DFT results

Ge, S_{Ge}-O_{i} pair, at the measured lattice, charge +1, spin 1/2, about C1 symmetry, nucleus: Ge with 3 Ge at 2.43 to 2.45 Å, with the most spin by DFT-HSE06 (remark: the isotropic part lacks core polarization) => isotropic ⁷³Ge hyperfine constant -179 MHz, ⁷³Ge dipolar hyperfine constant T (A∥ = a_iso + 2T) -20.3 MHz
rutile GeO2 (space group P42/mnm), Au on Ge's site, charge -1, spin 1, about D2h symmetry, nucleus: Ge with 6 O at 1.84 to 1.91 Å, 3.44 Å from the atom with the most spin, mean of 4 alike by DD-PBE0 on HSE06 geometries (remark: the isotropic part lacks core polarization) => isotropic ⁷³Ge hyperfine constant -0.41 MHz, ⁷³Ge dipolar hyperfine constant T (A∥ = a_iso + 2T) -0.12 MHz